DFT results

| compound | space group | theory | result |
|---|---|---|---|
| Ca2Bi3 | Immm | DFT-PBEsol | calculated electronic band gap 0.00 eV |
| Pd4InGaAl4 | No. 12 | SOGGA | density of states within about 0.2 eV of the Fermi energy 0.255 states/eV per atom |
| TaZrV2N4 | No. 25 | r2SCAN+SOC | E_f -1.31 eV/atom |
| ZrPdAl2 | No. 63 | AM05 | mean atomic volume 16.8 Å³/atom |